ThCaSi$_{3}$ (space group Cmcm, #63), rich: Si
functional: r2SCAN+rVV10
surface energy γ for the most stable termination of the lowest-energy facet in the Si-rich limit: 0.67 J/m²
Φ for the most stable face and termination at the Si-rich extreme: 2.12 eV